Calculated properties

According to r²SCAN+rVV10, the band of the O-H stretch of hydrogen-bonded OH bonded to Si (one mode per cell) at the reacting site after the step O-SiMe3* + ZrCl4 → O-ZrCl3* + SiMe3Cl (earlier: SiMe3(NMe2) binds at O-H and loses NMe2 as HNMe2) on α-cristobalite SiO2(101) with 4.9 single silanols per nm² (1.6 nm² cell) (remark: such values missed their lab check in r2SCAN+rVV10; the product may have lower forms; rough for a hydrogen-bonded group) has a ν_anh (Morse estimate) of 3405 cm^-1.